Calculated properties

Ir2Li3Mg2Zn in #21 | PET-OMAD-S (machine-learned potential) (remark: doubtful: the cell and its end members may not have kept one structure) | mixing enthalpy with respect to I4/mmm MgIrZn2 and I4/mmm MgIrLi2: -30.55 meV/atom